Calculated properties

r2SCAN+rVV10 shifted to the HSE06 gap predicts that C14H8Br2O2 (P2_12_12, orthorhombic) has a long-wavelength refractive index of 1.88, an ion-clamped dielectric constant of 3.53, a real part of the complex refractive index at 589 nm of 1.95, a long-wavelength birefringence of 0.345, a birefringence (λ = 589 nm) of 0.394 and an Abbe's number of 17.

r2SCAN+rVV10 shifted to the HSE06 gap gives Rb2PbI2F2 (I4/mmm, tetragonal) a long-wavelength refractive index of 1.91, an ion-clamped dielectric constant of 3.64, a real part of the complex refractive index at 589 nm of 1.98, a long-wavelength birefringence of 0.301, a birefringence (λ = 589 nm) of 0.371 and an Abbe's number of 18.

r2SCAN shifted to the HSE06 gap predicts that bradleyite (Na3Mg(CO3)(PO4)) has a long-wavelength refractive index of 1.53, an ion-clamped dielectric constant of 2.36, a real part of the complex refractive index at 589 nm of 1.55, a long-wavelength birefringence of 0.071, a birefringence (λ = 589 nm) of 0.075 and an Abbe's number of 74. When it is measured, the refractive index is 1.525 (bradleyite, at 589 nm).

r2SCAN+rVV10 shifted to the HSE06 gap gives Cs2Pd3Se4 (Fmmm, orthorhombic) a long-wavelength refractive index of 2.67, an ion-clamped dielectric constant of 7.11, a real part of the complex refractive index at 589 nm of 3.30, a long-wavelength birefringence of 0.046, a birefringence (λ = 589 nm) of 0.703 and a direct optical absorption onset E_onset at 1 μm⁻¹ of 2.08 eV.

r2SCAN+rVV10 shifted to the HSE06 gap gives Cs2Li2PaS4 (C2/m) a long-wavelength refractive index of 2.05, an ion-clamped dielectric constant of 4.21, a real part of the complex refractive index at 589 nm of 2.14, a long-wavelength birefringence of 0.068, a birefringence (λ = 589 nm) of 0.110 and a direct optical absorption onset E_onset at 1 μm⁻¹ of 2.45 eV.

r2SCAN shifted to the HSE06 gap predicts that Y2AgBiO6 (R3, rhombohedral) has a long-wavelength refractive index of 2.11, an ion-clamped dielectric constant of 4.44, a real part of the complex refractive index at 589 nm of 2.25, a long-wavelength birefringence of 0.034, a birefringence (λ = 589 nm) of 0.056 and a direct optical absorption onset E_onset at 1 μm⁻¹ of 2.26 eV.

r2SCAN shifted to the HSE06 gap + SOC gives LiGaI4 (P21/c) a long-wavelength refractive index of 2.07, an ion-clamped dielectric constant of 4.27, a real part of the complex refractive index at 589 nm of 2.16, a long-wavelength birefringence of 0.056, a birefringence (λ = 589 nm) of 0.068 and an Abbe's number of 15.

r2SCAN+rVV10 shifted to the HSE06 gap predicts that C14H9Cl2NO (P2_1, monoclinic) has a long-wavelength refractive index of 1.82, an ion-clamped dielectric constant of 3.30, a real part of the complex refractive index at 589 nm of 1.87, a long-wavelength birefringence of 0.156, a birefringence (λ = 589 nm) of 0.173 and an Abbe's number of 22.